DFT results

| compound | system | functional | remark | binding energy E_b of the carbon 1s level with respect to the vacuum level of the surface without adsorbates (calibrated to one measured line) [eV] |
|---|---|---|---|---|
| SiO2 (amorphous, 4.1 surface OH per nm²) | C atom (in C2H5S; bonded to 3 H and C) of the adsorbed product of the step OH* + EtSH → SEt* + H2O, adsorption density 0.69 nm⁻² | r²SCAN ΔSCF on r²SCAN+rVV10 geometries | its lab check passed, but had no case like this; one small patch, and a learned potential made the glass; the surface is metastable, as it has a lower form; the product may have lower forms | 290.40 |